Crystal, Space group, Functional, Result
Fe₄PtNi₅, P2/m, DFT (PBE), net magnetization 1.4 μ_B/atom
YNiSn₂O₇, Cmme, PBE+U, formation energy -2.2 eV per atom